Simulation summary

Calculations on the Al-doped Σ7 (0001) twist grain boundary of hcp Ru (taking the place of ruthenium atoms, 2.26 solute atoms per square nanometre) with r2SCAN + Landauer transport (remark: this method missed its lab check on pure metals' clean boundaries; may not be converged) yield a ΔγGB (specific resistance change from the clean GB) of 0.17 fΩ m², an areal resistance of 0.797 fΩ m², a mean reflection coefficient for electrons of 57.3 % and a G/A (Landauer) of 0.7194 ×10¹⁵ S/m². Calculations on the ligand transfer O* + BBr3 → O-BBr2* + Br*, which hands Br to a top Si atom (originally bonded to 4 O) on amorphous SiO2 at a free-OH density of 1.4 nm⁻² (cell area 1.45 nm²) with HSE06-D3(BJ)//r2SCAN+rVV10 (remark: not checked against measurements; one patch of a glass that a learned potential made; the site is in a strained three-membered ring; the surface is metastable, as it has a lower form) yield a pre-reaction adsorption energy, negative for a bound state of -0.69 eV and a reaction energy from the separated reactants to the product of -2.09 eV. With rev-vdW-DF2, we obtain for MeCpH adsorbed on Si-terminated HfSi(210) (axes b < c < a) (MeCpH: 1-methylcyclopentadiene) (remark: this method missed its lab check) an adsorption energy E_ads (negative = bound) of -1.25 eV and a formation energy relative to CH4(g) and H2(g) of 5.22 eV. Calculations on intergranular diffusion of As along the Σ5 (310)[001] symmetrical tilt boundary in fcc Rh with r2SCAN (remark: this method missed its lab check; may depend on the cell's width) yield an energy barrier for As interstitial or interstitialcy migration along [001] of 1.26 eV and an energy barrier for As interstitial or interstitialcy migration along [1-30] of 1.75 eV. Calculations on interstitial Ru in 4H-SiC (P63mc) (net spin 0 μB at charge +2 and 1 μB at charge +1) with HSE06 + one-dimensional multiphonon theory (remark: the carrier changes its orbital on the way; from an extrapolated curve; other routes probably dominate; such values missed their lab check badly, and real capture can be far faster) yield a direct nonradiative multiphonon electron capture cross section at T = 300 K, initial charge state +2 of 8.9e-16 cm², a direct nonradiative multiphonon electron capture cross section at T = 150 K, initial charge state +2 of 1.2e-15 cm², a direct nonradiative multiphonon electron capture cross section at T = 450 K, initial charge state +2 of 1.1e-15 cm², a Cn (300 K, direct multiphonon capture, defect charge q = +2 before capture) of 1.8e-08 cm³/s and a thermal activation energy of σn near 300 K, electron capture at q = +2 of 0.00 eV. With r2SCAN+rVV10, we obtain for the ligand transfer F* + B(CH3)3 → CH3* + BF(CH3)2, which hands CH3 to a top Al atom (originally bonded to 2 O and 2 F) on fluorinated α-Al2O3(0001), with 10.2 F per nm² (1.37 nm² cell) (remark: the starting site has a lower form) an interatomic C-Al distance in the activated complex (bond made by the reaction) of 1.98 Å, an interatomic B-F distance in the activated complex (bond made by the reaction) of 1.51 Å, a r(B-C) at the TS, bond broken of 2.25 Å, a r(F-Al) at the TS, bond broken of 1.81 Å and a lower-bound estimate of the imaginary harmonic frequency at the transition state of 195 cm⁻¹. Calculations on a Si atom (in C4H13N2Si; bonded to H and 2 N, and to O of the surface) of the adsorbed product of the step O-H* + SiH(NMe2)3 → O-SiH(NMe2)2* + HNMe2 on hydroxylated wurtzite ZnO(0001), with 5.6 bridging OH per nm² (coverage 0.92 per nm²) with r2SCAN ΔSCF on r2SCAN+rVV10 geometries (remark: its lab check passed, but had no case like this; the slab has an unscreened polarization field; the slab's own field lowers the top's lines by roughly 0.2 eV against the substrate's; the product may have lower forms) yield a binding energy Eb of the silicon 2p3/2 level with respect to the vacuum level of the surface without adsorbates (calibrated to one measured line) of 104.64 eV. With r2SCAN ΔSCF on HSE06 geometries, we obtain for a C atom (bonded to 1 C at 1.34 Å and 3 Si at 1.96 to 1.99 Å; bonded to the added C; 0.2 Å into the 4H-SiC from the interface) at interstitial C (charge +1; spin moment 1 μB; 1.1 Å into the amorphous SiO2 from the interface) in a stack of SiO2 on 4H-SiC(1-100) (remark: atoms' shifts narrowly missed their lab check; one small model of the interface; the mean of any spin-split line; includes a wider rearrangement of the stack; atoms move off their sites) a ΔEB(C 1s) relative to the mean EB inside the 4H-SiC without the defect of 2.88 eV. Calculations on one impact of a neutral 25 eV Ar atom on (001) surface of monoclinic HfO2, bare and reconstructed (along the normal, straight-in line passing 1.65 Å from O (z = −0.1 Å) and 1.17 Å from O (z = −1.7 Å), z from the top, slab at 0 K, when the projectile feels its largest force) with r2SCAN molecular dynamics (remark: the total energy wasn't well conserved; one trajectory, not a mean) yield a kinetic energy carried by the projectile of 12.93 eV. With rev-vdW-DF2, we obtain for CH2NHC(ads) → CHNHC(ads) + H(ads) on CoSi2(110) with mixed Co/Si termination a C-H bond length in the transition state (breaking bond) of 1.72 Å, a magnitude of the imaginary frequency at the transition state in the rigid-slab approximation of 710 cm⁻¹, a net Bader charge of the adsorbate at the transition state of -1.86 e and a ΔZPE‡ (forward) of -0.16 eV. Calculations on the ligand transfer F* + Ga(CH3)3 → CH3* + GaF(CH3)2, which hands CH3 to a top Zr atom (originally bonded to 5 F and 3 O) on fluorinated monoclinic ZrO2(-111), with 18.0 F per nm² (1.33 nm² cell) with r2SCAN+rVV10 (remark: the starting site has a lower form; the surface is metastable, as it has a lower form) yield a ZPE(TS) − ZPE(adsorbed state) of 0.03 eV, a change in zero-point energy from the separated reactants to the transition state of 0.07 eV, a ZPVE correction to the adsorption energy before reaction of 0.04 eV and a ZPE correction to the reaction energy (separated reactants → separated products) of 0.00 eV. Calculations on the recoil ejection of Cl from the surface of initially clean Mo(100) surface with Cl at a coverage of 20.2 × 10¹⁴ cm⁻² (0.79 nm² slab at 0 K, Cl launched along the outward normal from 2.27 Å below the top atom, 1 bond to substrate Mo) with PBEsol on r2SCAN geometries (remark: the same calculation in r2SCAN missed its lab check on differences between elements' cohesive energies) yield an unrelaxed removal energy of neutral Cl (all atoms fixed) of 4.10 eV.